Calculated properties

We ran r2SCAN on N on O's site near the interface of amorphous HfO2 on amorphous InGaZn4O7 (2.9 Å into the amorphous InGaZn4O7 from interface 2, at a site bonded to 1 Ga + 3 Zn) (remark: one site in one model; a metastable level in HSE06; the glass itself may hold the carrier; includes a wider rearrangement of the stack; not converged with the cell's size; its depth differs with its charge; the same calculation in HSE06 missed its lab check) and found that its transition level above valence band of amorphous InGaZn4O7 (+2/+1) is 1.11 eV and its transition level above valence band of amorphous InGaZn4O7 (+1/0) is 1.29 eV.